First-principles data

crystal & system & functional & remark & result \\
\hline
a free-standing (111) film of 5 cation layers cut from rhombohedral (R3) HfO2 & indexed on a 5.1 × 5.1 × 5.1 Å cell, with 1 × (F⁻ added on the positive face and O replaced by F on the negative face) per 44 Å² cell & r²SCAN+rVV10 & not checked against measurements; it may have no barrier to the lower form; only metastable & change from the bulk in the spacing between cation layers 1 and 2 (counted from the polarization's positive face) -1.5 %; change from the bulk in the spacing between cation layers 2 and 3 (counted from the polarization's positive face) -1.0 %; change from the bulk in the spacing between cation layers 3 and 4 (counted from the polarization's positive face) -0.1 %; change from the bulk in the spacing between cation layers 4 and 5 (counted from the polarization's positive face) -2.2 % \\
t-Hf₀.₅Zr₀.₅O₂ (100) slab in vacuum (P42/nmc, 8 cation layers) & indexed on a 3.6 × 3.6 × 5.2 Å cell, Hf and Zr in alternate planes, with 1 H2O taken up on each face per 37 Å² cell & r²SCAN+rVV10 & not checked against measurements; it may have no barrier to the lower form; sensitive to the arrangement of H; only metastable & change from the bulk in the spacing between cation layers 1 and 2 (counted from the face with the higher vacuum level) -8.6 %; change from the bulk in the spacing between cation layers 2 and 3 (counted from the face with the higher vacuum level) 4.5 %; change from the bulk in the spacing between cation layers 3 and 4 (counted from the face with the higher vacuum level) -1.1 %; change from the bulk in the spacing between cation layers 4 and 5 (counted from the face with the higher vacuum level) 2.4 %; change from the bulk in the spacing between cation layers 5 and 6 (counted from the face with the higher vacuum level) -5.0 %; change from the bulk in the spacing between cation layers 6 and 7 (counted from the face with the higher vacuum level) 12.3 % \\
slab model of the orthorhombic Pca21 ZrO₂ (100) surface (free-standing, 6 cation layers) & polar axis c, with 1 × (O replaced by 2 F) on each face per 26 Å² cell & r²SCAN+rVV10 & not checked against measurements & change from the bulk in the spacing between cation layers 1 and 2 (counted from the surface, mean of both faces) 0.4 %; change from the bulk in the spacing between cation layers 2 and 3 (counted from the surface, mean of both faces) 0.3 %; change from the bulk in the spacing between cation layers 3 and 4 (counted from the surface, mean of both faces) 0.2 % \\